First-principles data

| Formula | Symmetry | Case | Theory | Remark | Result |
|---|---|---|---|---|---|
| parallel-stacked bilayer BN sliding from the Ab Bc to the Ab Ca configuration | - | out-of-plane pressure of 4 GPa, stacking labeled bottom to top, anions in uppercase | LDA | not checked against measurements | in-plane lattice parameter a constrained to the monolayer value 2.489 Å; change in the vacuum-to-vacuum electric potential difference, top minus bottom -552.6 mV; switchable P_2D (half the absolute change in vertical dipole per area) 2.447 pC/m; barrier height along the sliding path 10.18 meV per unit cell; sliding energy barrier per unit area 1.896 meV/Å²; maximum interfacial shear stress between the sliding layers 656 MPa |
| 2H-tungsten diselenide | - | V_{Se}-Mo_{W}, 2H polytype, at the measured lattice, charge 0, atom: W with 5 Se at 2.49 to 2.53 Å and 1 Mo at 3.09 Å, 2.5 Å from the defect | r2SCAN | - | ground-state Bader charge of W 0.90 e; change in W Bader charge relative to the perfect crystal -0.18 e |
| amorphous Al2O3 with 7.2 OH/nm² | - | reaction C3H7Cl2Si* + H* → C3H8 + Cl2Si* at a full inhibitor layer of trichloro(propyl)silane (bound by Si(nPr)Cl3 + H* → SiC3H7Cl2* + HCl; 2.7 per nm²), 1.11 nm² supercell | transition-state theory on ωB97M-V//r2SCAN+rVV10 | r2SCAN+rVV10 missed its lab check on layers' densities and losses; a lower path may exist; one patch of a glass that a learned potential made; the saddle may be that of another motion; the slab has a lower form; with estimated vibrations | 250 °C rate constant in the forward direction, as log10(k/s⁻¹) -10.6 |
| Cl-saturated Si(111) (one Cl bonded to each top Si atom) after 5.2 Cl per nm² has been adsorbed | - | 1.15 nm² surface cell | r2SCAN+rVV10 | a rebuilt layer, which a real surface needn't reach; from a provisional projection | Cl-Si ICOHP (avg.), added Cl attached to 1 Si -6.82 eV; average covalent bond order ICOBI between Cl and Si for newly added Cl bonded to 1 Si 0.86 |
| gas-phase ion-pair formation e⁻ + GaCl(NMe2) → Ga(NMe2)⁺ + Cl⁻ + e⁻ | - | - | CCSD(T)//ωB97X-D3(BJ) | not checked against measurements | 0 K thermochemical limit for the reaction 6.43 eV |
| glassy InGaZnO4 | - | O atom (bonded to 2 In, 1 Ga and 1 Zn; 3.33 Å from the defect) at interstitial H (charge -1; as a hydroxyl; nearest metals Ga at 2.6 Å, Zn at 2.6 Å, Zn at 2.8 Å, In at 2.9 Å and In at 3.1 Å) | r2SCAN | not checked against measurements; a learned potential made the glass; metals trap two of the electrons, and in HSE06 such forms are almost never as stable as charge +1; without the cell's charged background, about 0.2 eV higher per unit of positive charge; with the core hole its sign may differ | initial-state O 1s core-level binding energy shift relative to the O average in the defect-free film -0.35 eV; defect-induced initial-state shift in the O 1s binding energy of the same atom 0.02 eV |
| Hf0.5Zr0.5O2 (polar orthorhombic Pca2₁) doped with Zn on 3.12% of the cation sublattice and charge-balanced by vacancies on 1.56% of O sites | - | (001)-oriented film at -2% biaxial strain, single Zr16Hf15ZnO63 special quasirandom structure | LDA | not checked against measurements | computed bandgap energy (counting any defect levels) 3.58 eV |
| benzene adsorbed on Si0.5Ge0.5(100)-(2×1), with one H on each dimer atom | - | molecular adsorption, coverage 0.82 nm⁻² | r2SCAN+rVV10 | one random arrangement of the alloy | Bader net charge on the adsorbed molecule or its fragments 0.01 e; vacuum energy level shift on adsorption -0.07 eV |
| HCOOH/Mo(321) adsorption system | - | - | rev-vdW-DF2 | - | closest O(ads)–Mo(surf) contact 2.00 Å; closest C(ads)–Mo(surf) contact 2.29 Å; max. O-C bond length (adsorbate) 1.46 Å; d(C–H) in the adsorbate 1.10 Å; d(O–H) in the adsorbate 0.99 Å |
| surface reaction C2H2_ads → CHC_ads + H_ads on single-crystal Cu(111) | - | - | harmonic transition-state theory on optB88-vdW//rev-vdW-DF2 | the same calculation in rev-vdW-DF2 missed its lab check on barriers | log10 k_fwd (s⁻¹) at 200 °C -3.1; log10 k_fwd (s⁻¹) at 300 °C -0.1; log10 k_fwd (s⁻¹) at 400 °C 1.9; log10 of the site-normalized backward rate constant in s⁻¹ at unit coverages, 300 °C 4.1; log10 of the reactive uptake coefficient per gas-surface collision at T = 300 °C -5.5 |
| thermal ALD process for Mo3Si with MoO2Br2 as the first precursor and SiH2Cl2 as the second reactant on Si-terminated Mo3Si(110) | - | doses: 10 Pa for 2 s then 100 Pa for 10 s, with 5 s purges | a mean-field microkinetic model on RPBE//rev-vdW-DF2 (worse than guessing on published processes) | this model missed its lab check; some by-products' volatility is assumed; saturation is unsure, as dense layers rebuild the surface; no growth of Mo3Si, with solid SiO2 favoured; that may be false, as this functional puts deposition too far uphill | net growth per cycle of molybdenum at a deposition temperature of 400 °C 0.065 atoms/nm²; net growth per cycle of silicon at a deposition temperature of 400 °C 0.13 atoms/nm² |
| As2Se3 | C2/m | Hf on As's site, on the 4i site with 6 Se neighbours at a mean 2.68 Å, in the growth that favours it most, with chemical potentials relative to the elements of -4.22 eV for Hf and 0 eV for As | r2SCAN+rVV10 with HSE06 band edges | not checked against measurements | formation energy (charge +1, Fermi level at VBM) -0.15 eV; formation energy (charge -1, Fermi level at VBM) 1.44 eV; formation energy ΔEf with the Fermi level at the center of the bandgap 0.38 eV |
| cubic nickel | Fm-3m | solute Cd on the (111) surface, close-packed A step (square microfacet), unreconstructed vicinal (557) surface, terrace width 12.0 Å, one Cd per 7.3 Å of step length | RPBE on rescaled PBEsol geometries | not checked against measurements | E_terrace − E_step (total energies at the most stable site of each kind, positive if the step is preferred) 0.38 eV; change in step formation energy per unit length when Cd moves from a terrace site to a step site -50 meV/Å; log10 enrichment factor of the preferred step site over the preferred terrace site from dilute-limit Boltzmann statistics at 25 °C 6.4; log10 enrichment factor of the preferred step site over the preferred terrace site from dilute-limit Boltzmann statistics at 200 °C 4.0; log10 enrichment factor of the preferred step site over the preferred terrace site from dilute-limit Boltzmann statistics at 400 °C 2.8 |
| m-hafnia | - | Mo_{i} | HSE06 | - | dNN(Mo–O) at q = 0 2.11 Å |
| thermal ALD of RhSi on Si-terminated MnP-type RhSi(011) (axes b < a < c) from [RhCl(CO)2]2, then SiH3CH3 | - | doses: 10 Pa for 2 s then 100 Pa for 10 s, with 5 s purges | a mean-field microkinetic model on optB88-vdW//rev-vdW-DF2 (worse than guessing on published processes) | this model missed its lab check; growth from the precursor alone may be false; the model has no sink for the precursor's carbon, so any that stays limits growth; some by-products' volatility is assumed; saturation is unsure, as dense layers rebuild the surface; self-limited growth, off the film's composition, with solid C favoured | net growth per cycle of rhodium at a deposition temperature of 200 °C 12 atoms/nm²; net growth per cycle of silicon at a deposition temperature of 200 °C 4.6 atoms/nm² |
| methylated amorphous SiO2 (a model of SiOCH), with 2.8 Si-CH3 and 1.4 OH per nm² | - | tetrakis(dimethylamido)hafnium adsorbed, 1.45 nm² cell | transition-state theory on rev-vdW-DF2//r2SCAN+rVV10 | not checked against measurements; one patch of a glass that a learned potential made; the slab may have a lower form | common logarithm of k_des in s⁻¹ for the molecularly adsorbed species leaving intact at 150 °C 12.1 |
| β-silicon nitride | - | O_{N}, charge -2, spin 1/2, on the N site with 3 Si at a mean 1.74 Å, about C1 symmetry, nucleus: Si with 1 O at 1.68 Å and 3 N at 1.79 to 1.83 Å, 2.92 Å from the atom with the most spin | PBEsol on HSE06 geometries | this charge is never the stable one; the isotropic part lacks core polarization | ²⁹Si isotropic hf coupling (Axx + Ayy + Azz)/3 -300 MHz; anisotropic ²⁹Si hyperfine constant b (A∥ = a + 2b) -16.0 MHz |
| one Ar atom on free-standing monolayer h-BN with a ten-atom hole (two fused rings) whose 8 rim atoms each carry one H | - | the relaxed defect's two sides differ, and one is called the upper | HSE06-D3(BJ) on r2SCAN+rVV10 geometries | r2SCAN+rVV10 missed its lab check on the few such cases measured; partly strain, at r2SCAN+rVV10's lattice constant | ETS − E_sheet − E_gas for permeation 0.355 eV; barrier to pass through the sheet from its physisorption well on the upper side 0.45 eV |
| gas-phase dissociative ionization e⁻ + SnMe3(CH2SiMe3) → SnMe3 + CH2SiMe3⁺ (rearranged) + 2 e⁻ | - | - | B2GP-PLYP-D3(BJ)//ωB97X-D3(BJ) | not checked against measurements | 0 K thermochemical limit for the reaction 9.50 eV |
| organosilicate glass (SiCOH) with one methyl group to each Si (modelled as Si22C22O33H66) | - | reaction Si-CH3 + HF → Si-F + CH4 of one molecule with one Si-CH3 bond, at one 1.86 Å bond picked for a low transition state, with the attacked Si bonded to 2 O and 2 C, and the leaving C to 3 H and 1 Si at angles of 110°, 111° and 112° to the bond | PBE0-D3(BJ) on r2SCAN+rVV10 geometries | not checked against measurements; the glass is a bond-switching model | pre-reaction complex (PRC) formation energy from the free gas molecule and the empty glass host -0.45 eV |
| pristine (100) surface of TiN | - | reaction [C2H3O2]* + Ru(EtCp)2 → EtCp* + [C2H3O2]Ru(EtCp)* (Ru(EtCp)2 = bis(ethylcyclopentadienyl)ruthenium) at a full inhibitor layer of acetic acid (bound by AcOH → C2H3O2* + ½ H2; 5.6 per nm²), 1.78 nm² supercell, gas pressure 10 Pa | transition-state theory on rev-vdW-DF2//r2SCAN+rVV10 | not checked against measurements; from a constrained structure, not a true saddle; with estimated vibrations | log10 of the first-order rate constant for reaction of the adsorbed species, in s⁻¹, at 250 °C -35.2 |
| ZrO2:(Ca,W) in the polar Pca2₁ phase, on 6.25% and 6.25% of cation sites respectively | - | no applied stress, random alloy modelled by one Zr28Ca2W2O64 SQS, single-domain, axis convention: 1 the longest axis, 3 parallel to P on the fluorite-referenced branch | r2SCAN | not checked against measurements | piezoelectric strain coefficient d33 -2.4 pm/V; piezoelectric strain coefficient d31 -7.3 pm/V; piezoelectric strain coefficient d32 -2.9 pm/V; piezoelectric strain coefficient d15 -5.1 pm/V; piezoelectric strain coefficient d24 9.3 pm/V; effective thin-film piezoelectric constant d33,f, clamped in plane, along c -5.07 pm/V |
| otherwise clean Si(001)-2×1 in which one As atom replaces the first atom's dimer partner | - | reaction H* + H* → H2(g) (recombinative desorption) at neighbouring atoms of two dimers in one row (Si-H and Si-H), 2.36 nm² surface cell | HSE06-D3(BJ)//r2SCAN+rVV10 | not checked against measurements; a bare dimer is flat rather than buckled in some state | ΔE_rxn (separated products) 2.10 eV; reaction energy, final state = products on the surface before desorption 2.15 eV |
| an O vacancy near the interface of amorphous SiO2 on amorphous InGaZnO4 (model 2) | - | 1.8 Å into the amorphous SiO2 from interface 1, total charge 0, reaction: Si-Si + H2 → Si-H + H-Si | r2SCAN | one path at one site in one model; not checked against measurements | IS energy referenced to the separated reactants, neutral site and gas-phase H2 0.09 eV; relative energy of the transition state (zero: separated neutral site and H2 gas molecule) 1.65 eV; EFS relative to neutral site + H2(g) -1.73 eV |
| Ti substituting for Hf at the 180° domain wall on (100) in ferroelectric orthorhombic (Pca2_1) HfO2 | - | tetragonal mode preserved across the wall, polar layers in registry, charge state 0, defect at (0, 0, 0) in the nonpolar parent cell, one defect per 51 Å² of wall, wall motion with O remaining inside its cation tetrahedron | HSE06 on r2SCAN+rVV10 geometries | not checked against measurements; the fixed cell favours places midway through a step; depends on the cell's width | migration barrier for the domain-wall step through the defect, easier direction 0.276 eV; activation energy for the domain wall to step through the defect (harder direction) 0.277 eV; overall energy barrier for the domain wall to pass the defect, easier direction 0.444 eV; overall activation energy for the domain wall to cross the defect, harder direction 0.447 eV |
| gas-phase reaction Sn(NMe2)4 → Sn(NMe2)3 + NMe2 | - | - | PBE0-D3(BJ) | not checked against measurements | bond dissociation enthalpy at 298 K 210.8 kJ mol⁻¹; ΔS(298 K, 1 bar) for the reaction 204 J/(mol K) |
| a vacancy of W in amorphous Ni55W45 | - | mean over sites | RPBE on r2SCAN geometries | not checked against measurements; a learned potential made the glass; only 1 site gave a value; sites were chosen for an easy hop of the host's atom | formation energy under W-rich conditions (μ_W set to bulk W) 1.64 eV |
| Al3O3N with an amorphous structure | - | one H2 molecule, most stable location in one simulation box, center-to-nearest-atom distance in undisturbed glass: 2.54 Å, shortest contact: H···O 2.24 Å | rev-vdW-DF2 on r2SCAN+rVV10 geometries | not checked against measurements; a learned potential made the glass; for the intact gas, which may also react with the glass | energy of solution from the gas phase (negative if energetically favourable) 0.11 eV |
| P in place of one Ti atom 5.1 Å below the Si/Ti-terminated TiSi(210) surface | - | axes b < c < a, P relaxes off the site | rev-vdW-DF2 | - | P z-coordinate relative to the top atoms of the clean slab (positive towards vacuum) -5.70 Å; P off-centering distance 0.84 Å; d_min(P–Si) 2.27 Å; d_min(P–Ti) 2.54 Å; q_Bader(P) -1.07 e; largest host-lattice atomic displacement u_max 0.17 Å |
| bare ruthenium(0001) | - | reaction benzotriazole → C6H4N3* + H* (by N-H scission), 1.01 nm² supercell, gas pressure 10 Pa | transition-state theory on rev-vdW-DF2//r2SCAN+rVV10 | this method missed its lab check on sticking probabilities; with estimated vibrations | log10 of the first-order rate constant for reaction of the adsorbed species, in s⁻¹, at 250 °C 7.4 |
| gas-phase dissociative ionization e⁻ + ZrCl2(OMe) → ZrCl2⁺ + OCH3 + 2 e⁻ | - | - | B2GP-PLYP-D3(BJ)//ωB97X-D3(BJ) | not checked against measurements | 0 K thermochemical limit for the reaction 12.59 eV |
| Si dangling bond (backed by one Ge, one O and one Si) near the interface of HfO2/SiO2 on Si0.75Ge0.25(001) strained to Si | - | 0.6 Å into the Si0.75Ge0.25 from interface 1, the upper (001) face of Si0.75Ge0.25 against SiO2, total charge 0, reaction: Si-H + HF → Si-F + H2 | HISS + transition-state theory with a kT/h prefactor | one path at one site in one model; more than one step, with one saddle converged; not checked against measurements | log10 of the ZPE-corrected forward rate constant in s⁻¹ at 125 °C 3.2; log10 of the ZPE-corrected forward rate constant in s⁻¹ at 400 °C 7.4; log10(k_reverse [s⁻¹]) at 125 °C, incl. ZPE -19.0; log10(k_reverse [s⁻¹]) at 400 °C, incl. ZPE -5.7 |